DFT results

r²SCAN run on SiGe (space group F-43m) doped with 3.7×10²⁰ cm⁻³ Be occupying 1.56% of the Si sublattice, ordered alloy phase, periodic dopants in the neutral charge state, lattice vectors of the r2SCAN-relaxed undoped host (remark: not checked against measurements) finished: change in the hole Fermi energy due to spin-orbit coupling (measured down from the valence band edge, rigid-band undoped host, same hole count) = 0.055 eV
rev-vdW-DF2 run on 2×1 reconstruction of clean Si0.25Ge0.75(001), band of the bend of SiH bonded to two Ge and Si (2 modes per cell) at the reacting site after the step PH3(g) → PH2* + H* (at the two atoms of one dimer (bare Si and bare Si)), slab model with a cell area of 2.5 nm² (remark: not checked against measurements; the product may have lower forms) finished: per-cell infrared absorption intensity for light polarized normal to the surface = 0.2 km/mol
HSE06 on r²SCAN geometries run on amorphous oxide with a metal composition of In:Ga:Zn = 5:1:6, In atom (neighbours O at 2.04, 2.05 and 2.31 Å; H at 2.13 Å; nearest metal Zn at 2.97 Å; 2.1 Å from the defect) with the most spin in its sphere at an O vacancy holding one H (charge 0; as H on metal; the missing O was bonded to 1 In, 1 Ga and 1 Zn; nearest metals Ga at 2.0 Å, In at 2.1 Å, Zn at 2.5 Å, Zn at 3.3 Å and Zn at 3.7 Å) (remark: not checked against measurements; a learned potential made the glass; it may ionize in a larger cell; this method's Ga and In couplings were 30 to 70% too small in two measured radicals; the isotropic part lacks core polarization; this form is never the stable one in HSE06) finished: isotropic part of the ¹¹⁵In hyperfine tensor = 5334 MHz, weakest principal hyperfine coupling to the indium-115 nucleus = 5227 MHz, ¹¹⁵In hyperfine coupling tensor principal component (intermediate in magnitude) = 5233 MHz, A_max(¹¹⁵In) (hyperfine principal value of largest magnitude) = 5541 MHz
r²SCAN with HSE06 band edges run on wurtzite BeO, Fe atom occupying a Be lattice site (Fe_Be) (remark: such peaks were too low in GaN; this method missed its lab check on levels) finished: vertical emission energy for radiative electron capture by the +1 state = 4.74 eV
r²SCAN with semicore states run on amorphous oxide with a metal composition of In:Ga:Zn = 10:1:1, Ga atom (bonded to 4 O at 1.82 to 1.87 Å), undefected host, quenched structure no. 7 (remark: such values missed their lab check; a learned potential made the glass) finished: C_Q(⁷¹Ga) = -12.3 MHz
r²SCAN+rVV10 run on amorphous ZrSiO4 network, reaction Si-O + NH3 → Si-NH2 + H-O of one molecule with one Si-O bond, one scissile bond (1.67 Å, chosen for a low TS), attacked Si center bound to 4 O, leaving-group O to 1 Si and 2 Zr at 98° and 105° to the scissile bond (remark: barely checked against measurements; a learned potential made the glass; other bonds change too; probably about 0.2 eV too low, to judge by coupled cluster on molecules; the search is unsure in glasses with a metal; includes the molecule's move from another atom, where it may react more easily; a higher saddle may lie on the way) finished: barrier to reaction from the molecule's energetically most favourable state beside the bond = 1.17 eV
r²SCAN+rVV10 run on ferroelectric t-KNbO3(001) (P4mm) between (001)-oriented vanadium plates with no voltage across them, 17 cation planes thick, ending in KO, bcc V strained to fit the film, started as one domain, polarity named as it started, planes counted from the interface that the polarization points away from (remark: not checked against measurements; the electrode is strained by up to 5.8%; the film split into two opposed domains, so its polarization and field are only means) finished: N(E_F) in cation plane 13 = 0.0088 per eV per cation, N(E_F) in cation plane 14 = 0.55 per eV per cation, N(E_F) in cation plane 15 = 0.0067 per eV per cation, N(E_F) in cation plane 16 = 0.55 per eV per cation, N(E_F) in cation plane 17 = 0.029 per eV per cation
rev-vdW-DF2 run on an adatom of I on free-standing monolayer 2H-MoTe2 (remark: not checked against measurements) finished: ΔE_f (q = 0, solid I reference) = 0.54 eV
r²SCAN+rVV10 run on substrate-free ultrathin film of anatase-type TiO2 (parent space group I41/amd, (101) orientation, 6 cation layers), 2×1, no adsorbates, 1 Ta_Ti + 1 N_O / 39 Å², dopants mid-film (remark: not checked against measurements; the k-mesh can miss a band edge) finished: ionisation energy (mean of both faces) = 7.33 eV, EA (average of both surfaces) = 5.08 eV, theoretical band gap (counting any surface states) = 2.26 eV
r²SCAN on HSE06 geometries run on AlN, Ca–Ga defect pair (Ca_Al–Ga_Al), charge 0, spin 1/2, about C1 symmetry, nucleus: N with 3 Al at 1.88 to 1.90 Å and 1 Ga at 1.91 Å, 2.85 Å from the atom with the most spin finished: ¹⁴N NQCC = 1.32 MHz, Voronoi spin population of the atom = 0.069 electrons
transition-state theory on RPBE//r²SCAN+rVV10 run on otherwise uncovered (110) surface of GaAs, reaction CH3* + H* → CH4(g) (recombinative desorption) at two bonded surface atoms (Al-CH3 and As-H), 1.35 nm² simulation cell (remark: r2SCAN+rVV10 missed its lab check on barriers; a higher saddle may lie on the way) finished: common logarithm of the reaction rate constant over the barrier (s⁻¹) at T = 400 °C = 3.0, common logarithm of the reaction rate constant over the barrier (s⁻¹) at T = 550 °C = 4.9, common logarithm of the reaction rate constant over the barrier (s⁻¹) at T = 700 °C = 6.1
GGA-PBEsol run on In_2 on clean C54 TiSi2(001), lowest-energy structure found, unreacted with the surface (remark: the same calculation in r2SCAN+rVV10 missed its lab check; rests on an intact structure that is metastable against reacting with the surface; the thin slab distorts; the surface is metastable, as it has a lower form) finished: average adatom–adatom binding energy per atom of the cluster, isolated-adatom reference (positive = attractive) = 0.25 eV, adatom detachment energy (one atom, final state an isolated adatom) = 0.49 eV, per-atom atomisation energy of the adsorbed cluster into gas-phase atoms, leaving the clean slab = 2.87 eV